First-principles data

| crystal | space group | functional | result |
|---|---|---|---|
| TlHf2Se6 | Immm | r2SCAN+rVV10 | width of the hyperbolic range of photon energy 1.71 eV; chroma C* 12; lightness L* 68; redness a* 1; yellowness b* 12; least plasma energy over polarisations 0.24 eV |
| Pb2SrAs2 | R-3m | rev-vdW-DF2 | volume 30.4 Å³/atom |
| PbPt | P63/mmc | r2SCAN | phonon-limited resistivity at 300 K along the best direction in r2SCAN 13.26 μΩ cm; ratio of the highest to the lowest resistivity by direction in r2SCAN 2.1; phonon-limited resistivity at 77 K by Ziman's formula in r2SCAN 3.62 μΩ cm; rise of the phonon-limited resistivity with temperature at 300 K in r2SCAN 0.34 % per K; Drude lifetime of the electrons at 300 K 6.5 fs; plasma energy in r2SCAN 6.83 eV |
| CdAg2Y | Fm-3m | r2SCAN | density 8.29 g/cm³; energy above competing phases 2 meV/atom; cohesive energy 3.03 eV/atom; states at Fermi level 0.66 per eV per atom |
| ZrAg2Br6 | R-3 | r2SCAN+D4 | density-of-states mass of the electrons 8.07 mₑ; electrons' least distance to the next band, among the states near their edge 0.17 eV; electron mass in the lightest direction 1.11 mₑ; electrons' distance to the next band at their edge 0.33 eV; density-of-states mass of the holes 9.72 mₑ; holes' least distance to the next band, among the states near their edge 0.00 eV |
| LaY2SnPo2 | P-3m1 | r2SCAN+rVV10 | formation energy -1.24 eV/atom |
| CaPt2As2 | P4/nmm | r2SCAN | formation energy -0.78 eV/atom |
| Sr3RuC4N4 | Cm | r2SCAN+rVV10 | magnetic moment 0.00 μB/atom |
| CeNCl | P4/nmm | r2SCAN | density 5.78 g/cm³; energy above competing phases -56 meV/atom; cohesive energy 5.51 eV/atom |
| N3H20Si4Cl3 | P2 | G0W0 with the Bethe-Salpeter equation (from r2SCAN) | calculated optical gap by G0W0 and the Bethe-Salpeter equation 4.13 eV; energy of the lowest direct exciton by G0W0 and the Bethe-Salpeter equation 4.13 eV; calculated binding energy of the exciton that the optical gap counts 0.88 eV |
| BaCa(BO3)F | P-62m | DD-r2SCANH with spin-orbit coupling | calculated band gap 6.63 eV |
| Pd2BaGe2 | I4/mmm | r2SCAN | share of sunlight that a flat surface absorbs 42 %; plasmonic quality −ε1/ε2 at 633 nm 0.55; reflectance at 633 nm 63 %; transmittance of daylight through a film 10 nm thick 39 % |